Calculated properties

H-passivated Si(100)-2×1 (one H on every dimer atom) after H-to-Br exchange at an areal density of 6.8 nm⁻², recoil ejection of SiBr from the surface, individual trajectory after a 16.44 eV surface-normal kick toward the vacuum on SiBr as a whole, linked to the slab by 3 Si–Si bonds, its Si located 2.10 Å below the uppermost atom, 1.18 nm² cell at 0 K
functional: r2SCAN molecular dynamics
Δz(SiBr, t = 9.62 fs): 0.52 angstrom
Δz(SiBr, t = 19.75 fs): 1.03 angstrom
Δz(SiBr, t = 30.22 fs): 1.52 angstrom
Δz(SiBr, t = 43.05 fs): 2.07 angstrom
Δz(SiBr, t = 54.62 fs): 2.54 angstrom
Δz(SiBr, t = 66.84 fs): 3.02 angstrom